Computed values

compound & space group & system & functional & remark & result \\
\hline
aluminum (Al) & No. 225 & Ru_Al–F_Al pair (with F off-center), 108-site cell, d$_{pair}$ = 4.46 Å, site-to-site distance 4.88 Å, 1 host neighbor in common, CN(F–Al) = 3 & DFT (r2SCAN) & this method missed its lab check on indium's pairs in Cu and Ag; may include binding to the vacancy beside F; may not be converged with the k-mesh & E$_b$ (positive if bound) 0.000 eV \\
HfO$_2$:V,N (Pbcn, V cation fraction 6.25%, N anion fraction 3.12%) & - & fully relaxed, single Hf$_{30}$V$_2$O$_{62}$N$_2$ SQS & HSE06 on r2SCAN+rVV10 geometries & not checked against measurements & highest occupied electronic level measured from that of the polar Pca2_1 structure, with energies lined up at the anions -0.16 eV; conduction-band-minimum shift from the polar Pca21 phase's value, anion-aligned 0.11 eV \\
gas-phase reaction IrCl(CO)3 → Ir(CO)3 + Cl & - & - & rev-vdW-DF2//PBE0-D3(BJ) & not checked against measurements & heat of reaction, ΔH, at 298 K 375.1 kJ mol⁻¹ \\
yttrium aluminum nitride YAl$_3$N$_4$ & No. 8 & Na at the Al position (NaAl), ordered-alloy cell, site 2a, N coordination number 4, mean interatomic distance to these N atoms 1.95 Å & DD-RSH-CAM & - & zero-phonon line for electron capture in charge state -1 2.40 eV; lattice relaxation energy for electron capture by the -1 charge state 0.79 eV; mean phonon energy E$_{ph}$ for capture of an electron by the -1 charge state 66 meV; lower limit of the Huang-Rhys parameter for electron capture at q = -1 12.0; classical barrier for electron capture by multiphonon emission at a center of charge -1 0.83 eV; luminescence peak if a centre of charge -1 captures an electron radiatively 1.62 eV \\
the gas-phase reaction Si(OCH3)3(CH2CH2CH3) + C6H5OH → Si(OCH3)2(OC6H5)(CH2CH2CH3) + CH3OH & - & second reactant: a molecular model of a phenolic hydroxyl; surface modeled: an oxidised carbon mask, or a resist & transition-state theory with Eckart tunneling on r2SCAN-D4//ωB97X-D3(BJ) & not checked against measurements & log₁₀[k$_∞$(100 °C)/(cm³ molec⁻¹ s⁻¹)] -28.4; log₁₀[k$_∞$(200 °C)/(cm³ molec⁻¹ s⁻¹)] -26.0; log₁₀[k$_∞$(300 °C)/(cm³ molec⁻¹ s⁻¹)] -24.3; log₁₀[k$_∞$(400 °C)/(cm³ molec⁻¹ s⁻¹)] -23.2 \\
In-Ga-Zn oxide (amorphous, 10:1:1 metal atomic ratio) & - & In atom (bonded to 5 O; 3.51 Å from the defect) at interstitial H (charge -1; as H on metal; nearest metals In at 2.0 Å, In at 2.0 Å, In at 2.5 Å, In at 3.0 Å and Zn at 3.1 Å) & HSE06 on r2SCAN geometries & such values missed their lab check, which had only other elements; a learned potential made the glass; usually not the lowest form at this charge & ¹¹⁵In nuclear quadrupole coupling constant (C_Q) 86 MHz \\
amorphous In-Ga mixed oxide with a molar In-to-Ga ratio of 3:1 & - & In atom (with a share of the trapped electrons; neighbours O at 2.08, 2.22, 2.26 and 2.29 Å; nearest metal In at 2.88 Å; 1.91 Å from the defect) at an O vacancy (charge 0; the missing O was bonded to 3 In and 1 Ga; nearest metals In at 1.9 Å, In at 2.2 Å, In at 2.5 Å, Ga at 3.1 Å and Ga at 3.5 Å) & DFT (r2SCAN) & such values missed their lab check, which had only other elements; a learned potential made the glass; it may ionize in a larger cell; includes a lasting rearrangement of the glass; the sign means little, as η is near 1 & ¹¹⁵In nuclear quadrupole coupling constant (C_Q) -220 MHz; quadrupole asymmetry parameter η 0.85 \\
one added water molecule (whole or as two hydroxyls) in amorphous InGaZnO4 (cooled at 3 K/ps) & - & at a site beside a void where it rests at charge 0 as two hydroxyls, with O bonded to Ga at 1.90 Å, In at 2.29 Å, and O bonded to Ga at 1.99 Å, Ga at 2.05 Å, Zn at 2.21 Å & hybrid DFT (HSE06) & a learned potential made the glass; not checked against measurements, and a related check on crystals missed; one site in one model & E(2 OH) − E(intact molecule) -0.43 eV \\
4H-SiC & P63mc & interstitial Au, in its lowest form at each charge & DD-r2SCAN & not checked against measurements & Ω$_{rel}$ for q = +1 with E$_F$ at the valence-band maximum 17.7 Å3; charge-state +1 relaxation volume, Fermi level pinned to the conduction band edge 18.2 Å3; ∂E^f/∂ε$_{biax}$, (001) plane, tensile ε > 0, q = +1, E$_F$ = VBM -499 meV/%; lowest slope of formation energy vs. tensile strain among defect orientations, uniaxial stress along [100], charge +1, Fermi level at the valence band maximum -202 meV/%; upper limit over orientations of the formation energy vs. tensile strain slope, uniaxial stress along [100], charge +1, Fermi energy at the valence band edge -197 meV/% \\
a Si dangling bond (backed by two Ge and one Si) near the interface of HfO2/SiO2 on Si0.75Ge0.25(001) strained to Si & - & 0.6 Å into the Si0.75Ge0.25 from interface 4, the lower (001) face of Si0.75Ge0.25 against SiO2, total charge 0, reaction: Si• + H2O → Si-OH + H & hybrid DFT (HSE06) & one path at one site in one model; the released atom ends up bonded, not free; may include a change elsewhere in the stack; not checked against measurements & forward reaction barrier 1.25 eV; backward barrier 1.29 eV; energy of the final state relative to the initial state -0.04 eV \\
bixbyite indium oxide & - & Mo at the In position (MoIn), In(C2) site, q = +3, without phonon-carrier scattering, n$_{def}$ = 1e20 cm⁻³ & r2SCAN + T-matrix and Boltzmann transport & this method missed its lab check on dopants that give free carriers & mean inverse phonon lifetime at 0.5 THz from the defect mass difference alone 0.00042 ns⁻¹; mean inverse phonon lifetime at 1 THz from the defect mass difference alone 0.0067 ns⁻¹; mean inverse phonon lifetime at 1.5 THz from the defect mass difference alone 0.036 ns⁻¹; mean inverse phonon lifetime at 2 THz from the defect mass difference alone 0.12 ns⁻¹; mean inverse phonon lifetime at 3 THz from the defect mass difference alone 0.86 ns⁻¹; mean inverse phonon lifetime at 4 THz from the defect mass difference alone 3.3 ns⁻¹ \\
GaN (wurtzite), La content 8.33% of cation sites & - & Ga$_{44}$La$_4$N$_{48}$ SQS (one configuration), (0001) film strained biaxially by +1%, homogeneous +P to -P or reverse switching through the layered hexagonal structure & DFT (LDA) & the same calculation in r2SCAN+rVV10 missed its lab check; real films switch at far lower fields & forward-switching intrinsic E$_c$, from the steepest gradient of the energy–polarization path 38.9 MV/cm; intrinsic switching field from the maximum slope of the energy path, backward 38.4 MV/cm \\